According to SevenNet-l3i5 (machine-learned potential), alpha-hexacelsian (BaAl$_2$Si$_2$O$_8$) has a formation energy of -3.0 eV per atom. Experiment gives BaAl2Si2O8 (phase not stated) a formation enthalpy of -4222.1 kJ/mol (298 K).
According to DFT-PBE, MoP (P63/mmc) (remark: doubtful: it includes the strain energy of another functional's geometry) has a formation energy of -0.6 eV per atom.
According to PET-OMat-S (machine-learned potential), Zr3Ge3N8 (R3) has a formation energy of -0.7 eV per atom.
At the MACE-MPA-0 (machine-learned potential) level, TiWAl2 (Cmmm) shows a formation energy of -0.2 eV per atom.
According to DFT-PBEsol, cubic Ca$_2$Sn (#225) has a formation energy of -0.6 eV per atom.
At the DFT-PBEsol level, ThCr2Si2-type BaCo$_2$As$_2$ (remark: doubtful: it includes the strain energy of another functional's geometry) shows a formation energy of -0.6 eV per atom.
At the DFT-PBE level, ZrNbSi2 (Pmmm) shows a formation energy of -0.4 eV per atom.
According to PET-OMat-S (machine-learned potential), Ag3Cl2Br (Immm) has a formation energy of -0.5 eV per atom.
According to DFT-PBE, Au$_4$CoAgSn$_6$ (#156) (remark: doubtful: it includes the strain energy of another functional's geometry) has a formation energy of 0.0 eV per atom.
According to DFT-r2SCAN, FePd2Pt (Pmmm) (remark: doubtful: it includes the strain energy of another functional's geometry) has a formation energy of -0.1 eV per atom.
At the MACE-MPA-0 (machine-learned potential) level, RuCo$_2$Si$_6$ (#164) shows a formation energy of -0.4 eV per atom.
According to DFT-PBEsol, monoclinic NiP$_2$ (#15) has a formation energy of -0.4 eV per atom. Experimentally, it has a formation enthalpy of -129.3 kJ/mol (298 K, relative to white phosphorus).
According to DFT-PBE, Bi2ScAlO6 (P-6m2) has a formation energy of -2.0 eV per atom.
At the DFT-PBEsol level, TaNb (#11) shows a formation energy of 0.0 eV per atom.
According to DFT-PBEsol, MnFePdNi$_5$ (#71) has a formation energy of -0.1 eV per atom.
At the PET-OMAD-S+D3(BJ) (machine-learned potential) level, β-GaSe (P63/mmc) shows a formation energy of -0.5 eV per atom. In experiments on GaSe (phase not stated), the formation enthalpy is -38 kcal/mol (298 K).
At the MACE-MPA-0 (machine-learned potential) level, CdHgS$_2$ (#160) shows a formation energy of -0.4 eV per atom.
According to PW91, GaAlO$_3$ (#161) has a formation energy of -2.5 eV per atom.
At the AM05 level, Pt$_2$VPdGe$_2$Si$_2$ (#6) (remark: doubtful: it includes the strain energy of another functional's geometry) shows a formation energy of -0.5 eV per atom.
According to RPBE, CdZnSc$_4$O$_8$ (#216) has a formation energy of -2.8 eV per atom.
At the MS2 level, Ti$_2$PtNiSi$_4$ (#6) (remark: doubtful: it includes the strain energy of another functional's geometry) shows a formation energy of -0.4 eV per atom.
According to PET-OMAD-S (machine-learned potential), Nb$_2$AsP (#44) has a formation energy of -0.9 eV per atom.
At the PET-OMat-S (machine-learned potential) level, cubic perovskite CsPbCl$_3$ shows a formation energy of -1.7 eV per atom.
At the DFT-r2SCAN level, BaCaZr$_2$O$_6$ (#121) shows a formation energy of -3.5 eV per atom.
According to DFT (LDA), WMoO$_6$ (#11) (remark: doubtful: it includes the strain energy of another functional's geometry) has a formation energy of -2.3 eV per atom.
At the DFT-PBEsol level, MgCoO$_2$ (#123) shows a formation energy of -1.6 eV per atom.
At the RPBE level, Zr$_7$Co$_6$ (#166) shows a formation energy of -0.2 eV per atom.
According to SevenNet-0 (machine-learned potential), PtNi$_2$Si$_6$ (#164) has a formation energy of -0.4 eV per atom.
At the DFT (LDA) level, In$_2$GeSnO$_7$ (#8) shows a formation energy of -1.8 eV per atom.
According to DFT-PBE, HfZrWN$_3$ (#156) has a formation energy of -1.1 eV per atom.
At the DFT-PBEsol level, AlBiO$_4$ (#113) shows a formation energy of -1.6 eV per atom.
According to PBE+U, Mn$_3$NiSiO$_7$ (#173) has a formation energy of -2.1 eV per atom.